First-principles data

high-temperature clinoenstatite (MgSiO3) (C2/c), +2% uniaxial strain along [001], other dimensions held by PBE+D3 => computed electronic band gap 4.33 eV; vs expt.: unstrained MgSiO3 (enstatite, Pbca): band gap 8.8 eV (300 K, normal-incidence specular reflectance)
PtNi (P-6m2) by r²SCAN => computed electronic band gap 0.00 eV; vs expt.: Pt0.5Ni0.5 (alloy, disordered fcc, Fm-3m): band gap 0 eV (a metal, no gap)
Si3C2Ge (Cm) by GFN1-xTB (tight binding) => computed electronic band gap 0.57 eV
GeO (P4/nmm), 0.5 GPa by HSEsol => computed electronic band gap 1.36 eV
NbTaNa2O6 (R3), biaxially strained by +2% in the (0001) plane, cell otherwise fixed by HSE06@PBE => computed electronic band gap 4.38 eV
CuAl (P4/mmm) by PBE+rVV10L => computed electronic band gap 0.00 eV; vs expt.: CuAl (body-centered orthorhombic): band gap 0 eV (metallic, no gap)
HgCd2MgTe4 (Cm) by HSE06@PBE => computed electronic band gap 1.46 eV
Bi3SbTe6, sheet, +1.6% biaxial strain in its plane by MS2 => computed electronic band gap 0.78 eV
tetragonal PbCsI3, -3% (001) biaxial strain by B3LYP => computed electronic band gap 2.20 eV
cubic GeTe by GGA-PBE => computed electronic band gap 0.34 eV; vs expt.: GeTe (R3m): optical gap 0.8 eV (crystalline, approximate absorption edge, probably Burstein-shifted above the true gap)
BiAu2S3 (P21/c) by r2SCANh => computed electronic band gap 1.31 eV
ZnSn5SSe5 (Pm) by PBE0@PBE => computed electronic band gap 1.98 eV